Computed values

Compound	Space group	System	Method	Remark	Result	expt.
orthorhombic MgZn4Se4Te	Imm2	-	DFT-LDA	doubtful: it includes the strain energy of another functional's geometry	formation enthalpy -0.63 eV per atom	-
InPbClI2	-	2D sheet	HSE	-	ionization energy 5.96 eV	-
Sb2Se3	P21/m	(010) surface, 6.0 Å film	SOGGA	doubtful: it includes the strain energy of another functional's geometry	surface energy per unit area 0.46 J m⁻²	-
monoclinic YBiO4 (yttrium bismuth oxide)	P2/c	(001) surface, d_slab = 10.9 Å	HISS	-	computed min. direct gap 3.277 eV	-
Y2Sc6O	Fm-3m	-	DFT-LDA	-	electronic DOS in a window of about ±0.4 eV centered on the Fermi energy 1.485 states/eV per atom	-
monoclinic AgBi2O3F	P21/m	-	r²SCAN	-	computed maximum bandgap in the neighbourhood of the Fermi energy 1.834 eV; computed HOMO-LUMO gap 1.834 eV	-
monoclinic Ba2HgPSb	P21/m	-	GGA-PBEsol	-	V/N 34.3 A^3/atom	-
monoclinic La5Ir2O12 (lanthanum iridium oxide)	C2/m	-	HSE	doubtful: a missing or small moment may come from starting with too little spin, or none	electronic DOS in a window of about ±0.4 eV centered on the Fermi energy 0.171 states/eV per atom	-
tetragonal TiPtAuCu intermetallic	I-4m2	-	PET-MAD-S 1.6 (machine-learned potential)	-	V/N 14.9 A^3/atom	-
monoclinic InGa7N7As	Pm	-	r²SCAN	-	a-axis length 5.398 Å; length of lattice vector b 3.265 Å; unit-cell parameter c 11.78 Å	-
rhombohedral Nb2CuAl3 intermetallic	R-3m	neutral Cu antisite on the Al site (Cu_Al), supercell size: 24 atoms, reference: pure elements	r²SCAN	-	energy of formation 0.90 eV	-
monoclinic RbTaSBr4	C2	neutral Br antisite on the S site (Br_S), supercell size: 28 atoms, reference: pure elements	r²SCAN	doubtful: it includes the strain energy of another functional's geometry	energy of formation 0.18 eV	-
CaF2	Fm-3m	(311) surface, 11.4 Å film	vdW-DF3-opt2	-	ionization energy 7.55 eV	CaF2 (Fm-3m): ionisation energy 11.96 eV (printed as work function, Fermi energy plus half the gap)
orthorhombic TaNb3Ir5 intermetallic	Imm2	-	GGA-PBEsol	-	computed band-gap energy 0.00 eV	-
monoclinic BaAs2 (barium arsenide)	Pc	Pb atom occupying an As lattice site (Pb_As) (site 4 of 6), substitution level 1/24	r²SCAN+rVV10	-	energy of substitution 1.04 eV	-
monoclinic Zn2Si2P3As	C2	Ge atom occupying an As lattice site (Ge_As), substitution level 1/4	mBJ	doubtful	total spin moment m_s of the cell 0.112 μ_B; max. atomic spin moment m_s 0.035 μ_B	-
delta′-Ti2N	-	Se atom occupying a N lattice site (Se_N), substitution level 1/10	HSE	-	electronic DOS in a window of about ±0.4 eV centered on the Fermi energy 0.338 states/eV per atom	-
monoclinic FeMoCo16 intermetallic	C2/m	-	EAM (force field)	-	V/N 11.4 A^3/atom	-
orthorhombic Pd10Au2In3Bi intermetallic	Pmmm	-	MGGAC	-	computed band-gap energy 0.00 eV	-
tetragonal Cs2TaSBr5	I4mm	I atom occupying a Br lattice site (I_Br) (site 2 of 2), substitution level 1/20	PET-OMat-S (machine-learned potential)	-	energy of substitution 0.66 eV	-
chalcopyrite CuAlS2	I-42d	V substituting for Al, 1 in 8	r²SCAN	-	a-axis length 5.296 Å; unit-cell parameter c 10.52 Å; avg. dopant–NN distance (4 neighbors) 2.313 Å; ΔV/V (per-atom volumes) 0.378 %	-
tetragonal MgY2Pd3Al4 intermetallic	P-4m2	neutral Kr interstitial (Kr_i), supercell of 30 atoms	GGA-PBEsol	-	electronic DOS in a window of about ±0.4 eV centered on the Fermi energy 0.506 states/eV per atom	-
monoclinic Cd3Se2Te (010) surface	Cc	d_slab = 7.6 Å	GGA-PBEsol	-	computed band-gap energy 1.31 eV	-
Ni8SnAs2	P-1	(001) surface, 6.0 Å film	MACE-MPA-0 (machine-learned potential)	-	surface energy per unit area 1.51 J m⁻²	-